Au at the Σ3 (111)[1-10] symmetric tilt grain boundary in fcc Cu, one solute atom per 0.66 nm² by r2SCAN (remark: only its sign was checked against measurements) -> change in Griffith work of interfacial separation per solute atom (Rice-Wang, negative if embrittling), solute at the energetically preferred site on either fracture surface -0.63 eV, solute-induced change in work of separation, with the solute at its most stable site on either fracture surface -0.15 J m-2
Ni-doped Σ3(110) twist grain boundary in bcc molybdenum, one solute atom per 0.84 nm² by r2SCAN (remark: only its sign was checked against measurements) -> change in Griffith work of interfacial separation per solute atom (Rice-Wang, negative if embrittling), solute at the energetically preferred site on either fracture surface -0.38 eV, solute-induced change in work of separation, with the solute at its most stable site on either fracture surface -0.07 J m-2